With r²SCAN, we obtain for LuAgSe₂ (space group R-3m, #166) a density of 7.43 g/cm³, an energy above competing phases of 24 meV/atom and a cohesive energy of 4.39 eV/atom. Experiment gives LuAgSe2 (orthorhombic, AgErSe2 type, P212121) a density of 7.64 g/cm³ (X-ray density).
With r2SCAN+U, we obtain for RbCo(SO4)2 (space group P-1) a density of 3.32 g/cm³ and an energy above competing phases of 5 meV/atom.